Sb at the Σ19 (116)[1-10] symmetric tilt grain boundary in bcc Mo (one solute atom per 0.61 nm²) was studied in r²SCAN (remark: not checked against measurements), where its free-surface segregation energy, ΔE_seg^FS, relative to substitutional solute in bulk Mo, with the solute where cleavage leaves it (negative = segregation favored) equals -2.63 eV.